Computed values

| compound | case | functional | remark | binding energy (positive if bound) relative to interstitial F 6.4 Å into the InP (Fermi level at the CBM of In0.5Ga0.5As) [eV] |
|---|---|---|---|---|
| V_P + F near the interface of In0.5Ga0.5As strained to the in-plane lattice of InP(001) | distance from interface 1 into the InP: 2.3 Å | HSE06 hybrid DFT | one site in one model; includes a wider rearrangement of the stack; not checked against measurements | 1.65 |